We ran r2SCAN, under hydrostatic pressure on orthorhombic CdPt3O6 (No. 65) and found that its B (hydrostatic compression) is 218 GPa.